Simulation summary

crystal; space group; theory; atomic volume [Å3/atom]
Sn₃GeSe₄; P4/mmm, no. 123; PBEsol; 25.0